First-principles data

Task: estimate the PBEsol result for a single Os adatom at a B step (with a triangular microfacet) of Os(0001) (remark: the same calculation in r2SCAN+rVV10 missed its lab check on barriers).
Answer: Ea for hopping on the upper terrace 0.860 eV, hopping activation energy along the base of the step 1.049 eV, step-down diffusion barrier via the hopping mechanism, relative to the upper-edge site 0.635 eV, additional step-edge barrier for hopping down, taken as descent saddle energy minus terrace saddle energy -0.094 eV, exchange barrier for interlayer transport down the step, measured from the upper-edge site 1.000 eV and excess energy of the exchange-descent transition state over the terrace-diffusion transition state 0.271 eV

Q: What does r2SCAN+rVV10 give for a single Au adatom at a triangular-microfacet step edge (B step) on the (0001) face of Ru (remark: this method missed its lab check on barriers; the program warned about an electronic state; the slab's magnetism may be an artefact)?
A: The Ea for hopping on the upper terrace is 0.123 eV, the step-down diffusion barrier via the hopping mechanism, relative to the upper-edge site is 0.412 eV and the additional step-edge barrier for hopping down, taken as descent saddle energy minus terrace saddle energy is 0.315 eV.

Task: estimate the RPBE result for a single Mg adatom at a B step (with a triangular microfacet) of Hf(0001) (remark: the same calculation in r2SCAN+rVV10 missed its lab check on barriers).
Answer: Ea for hopping on the upper terrace 0.125 eV, exchange barrier for interlayer transport down the step, measured from the upper-edge site 0.932 eV and excess energy of the exchange-descent transition state over the terrace-diffusion transition state 0.838 eV

Task: estimate the RPBE result for a single Ag adatom at a close-packed step of Ir(100) (remark: the same calculation in r2SCAN+rVV10 missed its lab check on barriers).
Answer: Ea for hopping on the upper terrace 0.375 eV, hopping activation energy along the base of the step 0.250 eV, step-down diffusion barrier via the hopping mechanism, relative to the upper-edge site 0.511 eV and additional step-edge barrier for hopping down, taken as descent saddle energy minus terrace saddle energy 0.117 eV

Task: estimate the r2SCAN+rVV10 result for one Cr adatom at the A step of Al(111), the step with a square microfacet (remark: this method missed its lab check on barriers).
Answer: Ea for hopping on the upper terrace 0.015 eV, hopping activation energy along the base of the step 0.383 eV, step-down diffusion barrier via the hopping mechanism, relative to the upper-edge site 0.363 eV, additional step-edge barrier for hopping down, taken as descent saddle energy minus terrace saddle energy 0.279 eV, exchange barrier for interlayer transport down the step, measured from the upper-edge site 0.085 eV and excess energy of the exchange-descent transition state over the terrace-diffusion transition state 0.001 eV

Task: estimate the PBEsol result for one Fe adatom at the A step of Pt(111), the step with a square microfacet (remark: the same calculation in r2SCAN+rVV10 missed its lab check on barriers).
Answer: Ea for hopping on the upper terrace 0.218 eV, hopping activation energy along the base of the step 0.862 eV, step-down diffusion barrier via the hopping mechanism, relative to the upper-edge site 0.568 eV, additional step-edge barrier for hopping down, taken as descent saddle energy minus terrace saddle energy 0.242 eV, exchange barrier for interlayer transport down the step, measured from the upper-edge site 0.374 eV and excess energy of the exchange-descent transition state over the terrace-diffusion transition state 0.048 eV

Task: estimate the r2SCAN+rVV10 result for one Ta adatom at the A step of Ni(111), the step with a square microfacet (remark: this method missed its lab check on barriers; the adatom is metastable, as it's lower once it enters or rearranges the surface).
Answer: Ea for hopping on the upper terrace 0.038 eV, hopping activation energy along the base of the step 0.370 eV, step-down diffusion barrier via the hopping mechanism, relative to the upper-edge site 1.214 eV, additional step-edge barrier for hopping down, taken as descent saddle energy minus terrace saddle energy 1.324 eV, exchange barrier for interlayer transport down the step, measured from the upper-edge site 0.018 eV and excess energy of the exchange-descent transition state over the terrace-diffusion transition state 0.128 eV

Task: estimate the PBEsol result for one In adatom at the A step of Cu(111), the step with a square microfacet (remark: the same calculation in r2SCAN+rVV10 missed its lab check on barriers).
Answer: Ea for hopping on the upper terrace 0.032 eV, hopping activation energy along the base of the step 0.157 eV, step-down diffusion barrier via the hopping mechanism, relative to the upper-edge site 0.278 eV, additional step-edge barrier for hopping down, taken as descent saddle energy minus terrace saddle energy 0.247 eV, exchange barrier for interlayer transport down the step, measured from the upper-edge site 0.408 eV and excess energy of the exchange-descent transition state over the terrace-diffusion transition state 0.377 eV